Q: What does LAK on r2SCAN geometries give for a Zn atom (bonded to 5 O at 2.01 to 2.10 Å) in a-In–Ga–Zn–O with cation ratio In:Ga:Zn = 3:1:1 (sample 4, generated by quenching, no defect introduced) (remark: such values missed their lab check; a learned potential made the glass)?
A: The quadrupole coupling C_Q of ⁶⁷Zn is 8.9 MHz.

Task: estimate the transition-state theory on ωB97M-V//PBE0-D3(BJ) result for the gas-phase reaction MoCp(allyl)(CO)2 + NH3 → Mo(allyl)(NH2)(CO)2 + CpH (remark: not checked against measurements; the barrier from the reactants' complex may be much higher).
Answer: log10 of the rate per molecule in s⁻¹ under 100 Pa of the co-reactant (200 °C) -22.2, log10 of the rate per molecule in s⁻¹ under 100 Pa of the co-reactant (300 °C) -17.9 and log10 of the rate per molecule in s⁻¹ under 100 Pa of the co-reactant (400 °C) -14.8

Task: estimate the rev-vdW-DF2 result for the surface reaction Al(CH₃)₂F_ads → Al(CH₃)₂_ads + F_ads on single-crystal Rh(111) (remark: this method missed its lab check).
Answer: activation barrier from the adsorbed reactant 1.45 eV and energy of the transition state relative to the gas-phase reactant -0.50 eV

Q: What does PBEsol ΔSCF on r2SCAN+rVV10 geometries give for a surface O atom (bonded to 2 H and Zr; donating an H bond to O; 0.5 Å above the adsorbate-free surface's top heavy atom) beside reacted EtCOOH (split into C3H5O2 (on Zr) and H (on O)) on hydroxylated m-ZrO₂(1̄11) slab with 4.5 bridge-bonded OH per nm² of surface (areal coverage of 0.75 per square nanometer) (remark: its lab check passed, but had no case like this; other products may be lower)?
A: The core-level O 1s binding energy (from the vacuum level of the adsorbate-free surface, calibrated to one measured line) is 537.50 eV and the core-level O 1s binding-energy shift (relative to the substrate's own line) is 2.67 eV.

Task: estimate the RPBE on rescaled PBEsol geometries result for an atomic S adsorbate on the (111)-oriented surface of Ni [Fm3̄m] (surface: vicinal (332) (unreconstructed), step: B (close-packed, triangular microfacet), terrace width: 11.3 Å, coverage: 1 S/7.3 Å of step, site: mid-terrace hcp hollow, coordination: 3 Ni_terrace) (remark: not checked against measurements).
Answer: energy relative to its best terrace site 0.06 eV

Q: What does r2SCAN+rVV10//rev-vdW-DF2 give for the reaction Ru(PhEt)(chd)(g) → Ru(s) + 19/2 C(s) + 9/2 CH4(g) (PhEt: ethylbenzene, chd: 1,3-cyclohexadiene) (remark: this method missed its lab check, putting depositions too far uphill)?
A: The electronic reaction energy is -5.65 eV, the reaction free energy with each gas at 1 bar (200 °C) is -8.01 eV, the reaction free energy with each gas at 1 bar (300 °C) is -8.45 eV and the reaction free energy with each gas at 1 bar (400 °C) is -8.86 eV.

Task: estimate the binary-encounter-Bethe (BEB) theory on Hartree-Fock orbitals with an ωB97M-V threshold result for gaseous FeBr (name: iron monobromide) (remark: not checked against measurements; Hartree-Fock's electronic state may differ from DFT's; a ground state's spin is unsure).
Answer: peak total electron-impact ionization cross section 8.00 Å² and electron energy at the peak of the ionization cross section 58 eV

Q: What does PBEsol on r2SCAN+rVV10 geometries give for a slab model of the monoclinic Hf₀.₅Zr₀.₅O₂ (011) surface (P21/c, free-standing, 8 cation layers) (Hf/Zr/Hf/Zr plane sequence, 1 substitutional NH on O sites per side per 38 Å² cell) (remark: not checked against measurements; sensitive to the arrangement of H)?
A: The magnitude of the difference between its faces' vacuum levels is 0.04 eV.

Task: estimate the r2SCAN+rVV10 result for the band of the scissor of CH2 bonded to two C (mixed with the antisymmetric deformation of CH3 bonded to C; one mode per cell) at the reacting site after the step O-H* + Si(nPr)Cl3 → O-Si(nPr)Cl2* + HCl on (101)-oriented alpha-cristobalite SiO₂ with 4.9 Q3 Si-OH surface sites per nm² (cell area 1.6 nm²) (remark: not checked against measurements; the product may have lower forms).
Answer: infrared intensity (per cell, field normal to the surface) 0.0 km/mol

Task: estimate the r2SCAN+rVV10//rev-vdW-DF2 result for the reaction HiPr-amd* → iPr-amd* + H* on Si-terminated NiSi2(111) (HiPr-amd: N,N'-diisopropylacetamidine, iPr-amd: N,N'-diisopropylacetamidinate) (remark: the same calculation in rev-vdW-DF2 missed its lab check).
Answer: activation barrier from the adsorbed reactant 0.82 eV and energy of the transition state relative to the gas-phase reactant -0.77 eV

Q: What does HSE06//r2SCAN+rVV10 give for Si(111) with a full top-site H termination (one H per top Si atom) after adsorbing 6.9 H per nm² (1.15 nm² surface cell) (remark: a rebuilt layer, which a real surface needn't reach; r2SCAN+rVV10 missed its lab check on level shifts)?
A: The highest occupied level of the slab (relative to vacuum) is -5.31 eV and the lowest unoccupied level of the slab (relative to vacuum) is -3.48 eV.

Q: What does LAK on r2SCAN geometries give for an O atom (bonded to 1 In and 3 Zn; 3.46 Å from the defect) at an O vacancy holding two H (charge +2; as one H on metal and a hydroxyl; the missing O was bonded to 2 In and 2 Zn; nearest metals Zn at 1.8 Å, In at 2.1 Å, In at 2.4 Å, Zn at 3.0 Å and Ga at 3.4 Å) in a-In–Ga–Zn–O with cation ratio In:Ga:Zn = 1:1:2 (remark: such values missed their lab check; a learned potential made the glass)?
A: The quadrupole coupling C_Q of ¹⁷O is 2.18 MHz.

Q: What does rev-vdW-DF2//r2SCAN+rVV10 give for the reaction aniline → C6H6N* + H* (by C-H scission) on clean Co(0001) surface (0.84 nm² supercell) (remark: not checked against measurements)?
A: The reaction energy (from the separated reactants to the adsorbed products) is -1.21 eV.

Task: estimate the HSE06 result for a zinc vacancy in wurtzite ZnO [P6₃mc] (charge +1, spin 3/2, about C3v symmetry, nucleus: Zn with 4 O at 1.96 to 1.98 Å, 3.58 Å from the atom with the most spin, mean of 3 alike).
Answer: quadrupole coupling eQVzz/h of ⁶⁷Zn -1.83 MHz, field-gradient asymmetry η 0.46, net spin on the atom (in its Voronoi cell) -0.001 electrons, net p spin on the atom (in its PAW sphere) -0.001 electrons and net d spin on the atom (in its PAW sphere) 0.001 electrons

Task: estimate the r2SCAN result for tetragonal SnO₂ (P42/mnm) doped with 8.6×10²⁰ cm⁻³ Cl (1.56% of the O sites) (periodically repeated neutral impurities of C2v symmetry, r2SCAN lattice of the pure host, spin-orbit coupling not included) (remark: not checked against measurements; another form is close in energy, and other methods may prefer it).
Answer: Fermi level above the conduction band edge 1.103 eV

Q: What does LAK on r2SCAN geometries give for an O atom (bonded to 1 In, 1 Ga and 1 Zn; 3.39 Å from the defect) at interstitial H (charge +1; as a hydroxyl; nearest metals Zn at 2.3 Å, Zn at 2.3 Å, In at 2.6 Å, In at 2.9 Å and In at 3.0 Å) in a-In–Ga–Zn–O with cation ratio In:Ga:Zn = 3:1:2 (remark: such values missed their lab check; a learned potential made the glass)?
A: The quadrupole coupling C_Q of ¹⁷O is 5.00 MHz.

Task: estimate the optB88-vdW//rev-vdW-DF2 result for the fragmentation of surface-bound SiH₃N(C(CH₃)(NCH(CH₃)₂))(CH(CH₃)₂) into the adsorbates N,N'-diisopropylacetamidinate and SiH₃ on the nickel/silicon-terminated (111) face of NiSi (iPr-amd: N,N'-diisopropylacetamidinate) (remark: not checked against measurements).
Answer: reaction energy (each species adsorbed separately) -1.37 eV

Task: estimate the rev-vdW-DF2 result for CH₃C(CH₃)N(ads) → CH₃C(CH₂)N(ads) + H(ads) on Si-terminated CoSi₂(111) (remark: not checked against measurements).
Answer: reaction energy (each species adsorbed separately) -0.02 eV

Q: What does HSE06 ΔSCF on r2SCAN+rVV10 geometries give for a surface O atom (bonded to 2 Hf, and to Al of the adsorbate; level with the adsorbate-free surface's top heavy atom) beside intact adsorbed AlEt3 on clean (1̄11)-oriented monoclinic HfO₂ surface (areal coverage of 0.76 per square nanometer) (remark: its lab check passed, but had no case like this)?
A: The core-level O 1s binding energy (from the vacuum level of the adsorbate-free surface, calibrated to one measured line) is 535.10 eV and the core-level O 1s binding-energy shift (relative to the substrate's own line) is -0.39 eV.

Task: estimate the r2SCAN + Boltzmann transport with a constant mean free path result for Zr5AgSb3 [P63/mcm] (r2SCAN structure) (remark: not checked against measurements).
Answer: transverse orbital magnetoresistance Δρ/ρ (averaged over three axes, with field times mean free path at 100 T nm) 3.2 %, transverse orbital magnetoresistance Δρ/ρ (averaged over three axes, with field times mean free path at 1000 T nm) 66 %, longitudinal orbital magnetoresistance Δρ/ρ (averaged over three axes, with field times mean free path at 100 T nm) 1.4 % and longitudinal orbital magnetoresistance Δρ/ρ (averaged over three axes, with field times mean free path at 1000 T nm) 22 %

Q: What does ωB97M-V//ωB97X-D3(BJ) give for the gas-phase dissociation AlH2(SiMe3)⁺ → AlH(SiMe3) + H⁺ (remark: not checked against measurements)?
A: The dissociation energy at 0 K is 9.03 eV.

Task: estimate the r2SCAN-D4//ωB97X-D3(BJ) result for the gas-phase dissociation BH(NH3) → B(NH3) + H (remark: not checked against measurements; a ground state's spin is unsure).
Answer: bond dissociation energy at 0 K 3.69 eV

Task: estimate the ωB97M-V/SMD//B3LYP-D4 result for the aqueous oxidation of the Si-Si bond of Si(SiH3)(OH)2-SiH3 (a cluster model of silicon) by H2O2 with H3O⁺ (3 extra waters included explicitly, relative to the preassociated etchant at 1 M, multistep oxidation path) (remark: this method missed its lab check; in ωB97M-V/SMD it lies below a neighboring minimum, so is no barrier from that side).
Answer: Gibbs energy of the first transition state relative to the separated reactants (Si-O forms and H transfer, 25 °C) 42.9 kJ/mol

Q: What does DD-PBE0 give for an O vacancy in amorphous InGaZnO4 (cooled at 3 K/ps) (168-atom sample no. 4) (remark: a learned potential made the glass; not checked against measurements)?
A: The long-range migration barrier from the deepest site (charge +2) is 2.11 eV.